Computed values

bare Mo(110), surface Mo atom (bonded to 10 Mo, and to Cl of the adsorbate; level with the adsorbate-free surface's top heavy atom; one of 5 alike) beside the adsorbed product of the step TiCl4 → TiCl3* + Cl*, coverage 0.89 per nm² by r2SCAN ΔSCF on r2SCAN+rVV10 geometries (remark: its lab check passed, but had no case like this; the product may have lower forms) => core-level Mo 3d5/2 binding energy (from the Fermi level, calibrated to one measured line) 227.74 eV, core-level Mo 3d5/2 binding-energy shift (relative to the substrate's own line) -0.15 eV, initial-state part of the Mo 3d5/2 shift (relative to the substrate's own line) -0.01 eV, final-state (screening) part of the Mo 3d5/2 shift (relative to the substrate's own line) -0.14 eV